Simulation summary

DFT-r2SCAN predicts that Rh3PtSn2 (space group Pmc21) has a volume of 16.0 A^3/atom.

DFT-r2SCAN predicts that Ca2Pt5Cu2In intermetallic (space group #127) has an average Bader volume of Ca of 12.0 Å3, an average Bader volume of Pt of 21.5 Å3, an average Bader volume of Cu of 11.6 Å3 and an average Bader volume of In of 16.4 Å3.

DFT-r2SCAN predicts that Ni5Cu2Sn intermetallic (space group #139) has a theoretical density of 9.53 g/cm3.

r2SCAN+U gives Co1 O6 Po1 Zn2 (space group #15) an average Bader volume of Zn of 10.6 Å3, an average Bader volume of Co of 9.1 Å3, an average Bader volume of Po of 12.1 Å3 and an average Bader volume of O of 13.2 Å3.

DFT-r2SCAN gives Pb2CmSbO6 (space group C2/c) an average Bader volume of Pb of 21.6 Å3, a mean Bader volume per curium atom of 17.0 Å3, an average Bader volume of Sb of 9.0 Å3 and an average Bader volume of O of 13.5 Å3.

DFT-r2SCAN predicts that GdPd2Cd intermetallic (space group #194) has a number of 4d electrons per cadmium atom in filled states of 9.9 and a cadmium 4d band centre (filled states only, Fermi level at zero) of -9.05 eV.

r2SCAN+rVV10 gives C16H16Cl2GaNO3 (space group P-1) an average partial charge on nitrogen by Bader partitioning of -1.39 e, an average partial charge on hydrogen by Bader partitioning of 0.06 e, an average partial charge on gallium by Bader partitioning of 1.75 e, an average partial charge on carbon by Bader partitioning of 0.18 e, an average partial charge on oxygen by Bader partitioning of -1.23 e and an average partial charge on chlorine by Bader partitioning of -0.26 e.

DFT-r2SCAN predicts that Mg4Ir7As6 (magnesium iridium arsenide) (space group #229) has a N(E_F) of 0.35 per eV per atom.